Na₄CuPdF₈ in P-1, (001) in-plane biaxial strain of +1.2%; r²SCAN; a: 3.329 Å; unit-cell parameter b: 5.812 Å; unit-cell edge length c: 9.198 Å; ρ: 3.876 g/cm³; mean nearest-neighbour (NN) spacing: 2.038 Å; min. F–1NN distance: 1.891 Å
WNbVSi6 in P2, -0.8% uniaxial strain along [001]; PBE; a: 4.667 Å; unit-cell parameter b: 6.498 Å; unit-cell edge length c: 4.652 Å; ρ: 6.700 g/cm³; mean nearest-neighbour (NN) spacing: 2.518 Å; min. Nb–1NN distance: 2.583 Å